Simulation summary

Crystal; Symmetry; Case; Functional; Conduction-band effective mass [m_0]; measured
gallium(III) arsenide; F-43m, cubic; in the unit cell of GaP; SCAN; 0.30; unstrained GaAs (F-43m): electron mass 0.067 m_e (bulk)